Calculated properties

[r2SCAN+rVV10] cubic ZnS (110)/SiGe (110) interface: work of interfacial separation = 1.87 J m-2, minimum distance across the interface d_min = 2.25 Å, potential step due to the interface dipole = -0.390 eV
[r2SCAN+rVV10] In (110)/SrS (100) interface: minimum distance across the interface d_min = 2.79 Å, potential step due to the interface dipole = 1.05 eV
[r2SCAN+rVV10] tetragonal MoO2 (001)/TiC (100) interface: work of interfacial separation = 1.67 J m-2, minimum distance across the interface d_min = 1.97 Å, work function of the film minus that of the substrate = -0.201 eV
[r2SCAN+rVV10 with HSE06 band edges] AlGaAs2 (001) [zincblende (100)] on top of BaWO4 (001): VBM of the film relative to the substrate = 4.36 eV, CBM of the film relative to the substrate = -0.105 eV
[r2SCAN+rVV10 with HSE06 band edges] Zr2N2S (0001) on top of TiO2 (101) [I4_1/amd]: VBM of the film relative to the substrate = 2.26 eV, CBM of the film relative to the substrate = 0.100 eV
[r2SCAN+rVV10 with HSE06 band edges] MgSe2 (100) on top of tetragonal BaTiO3 (100): VBM of the film relative to the substrate = 2.17 eV, CBM of the film relative to the substrate = 1.55 eV
[r2SCAN+rVV10] Pt2Si (100)/CaMg2Sb2 (0001) interface, coincidence cell 2: minimum distance across the interface d_min = 2.60 Å, potential step due to the interface dipole = 1.93 eV
[HSE] Ba2InSbO6 (Fm-3m): computed bandgap = 2.62 eV
[r2SCAN+rVV10] HfN (100)/GaP (110) interface: minimum distance across the interface d_min = 2.55 Å, potential step due to the interface dipole = -2.85 eV
[r2SCAN+rVV10] 1L MoS2 supported on As (01-12): unrelaxed work of separation W_sep = 0.389 J m-2, interfacial spacing = 3.22 Å, work function Φ of the contact = 4.59 eV, change in E_vac after adding the 2D layer = 0.0233 eV
[r2SCAN+rVV10] Ir(111) on Y2Si2O7(110) (thortveitite structure) (remark: this method failed a lab check: a work of adhesion's change between two substrates): work of separation (WoS) = 1.12 J m-2, work of adhesion W_ad (at most 2γ_metal) = 1.12 J m-2, wetting angle = 128 degrees
[r2SCAN+rVV10] SiTe2 (01-11)/triclinic HfZrO4 (110) [baddeleyite (110)] interface: minimum distance across the interface d_min = 1.66 Å, potential step due to the interface dipole = 0.962 eV
[r2SCAN+rVV10] Rh (111)/KCl (110): interfacial separation = 2.64 Å
[dielectric-dependent PBE0] a-Y0.6Ge0.4O1.7/GaN interface (remark: a learned potential made the glass): computed E_g,ins = 5.76 eV
[r2SCAN+rVV10] cubic ZnS (110)/ZnGeP2 (110) interface: work of interfacial separation = 1.56 J m-2, minimum distance across the interface d_min = 2.30 Å, potential step due to the interface dipole = -0.159 eV
[r2SCAN+rVV10] IrGe (001)/trigonal La2O3 (01-11) interface (remark: this method failed a lab check: work of separation): work of interfacial separation = 1.15 J m-2